Simulation summary

1. α-cristobalite SiO2(101) with 4.9 Si-CH3 per nm², recoil ejection of H from the surface, kick along the outward normal to the H atom, which has 1 H-C bond to the surface and is outermost, 1.63 nm² cell at 0 K: r²SCAN H–C distance (bond to the surface, before recoil) 1.09 Å, QTAIM charge of the kicked H atom prior to the kick 0.02 e, average net atomic charge (Bader) per C atom bonded to it before the recoil is applied -0.81 e